DFT results

* InN [R3m], (10-11) surface: r2SCAN specific surface energy 1.77 J/m^2
* RbAgCdTe2 [Pnma], (001) surface: r2SCAN+rVV10 specific surface energy 0.35 J/m^2
* thallium triiodide [No. 165], (10-13) surface: r2SCAN+rVV10 (remark: perhaps lowered by a distortion) specific surface energy 0.28 J/m^2
* zinc polonide [No. 216], (100) surface: r2SCAN+rVV10 specific surface energy 0.43 J/m^2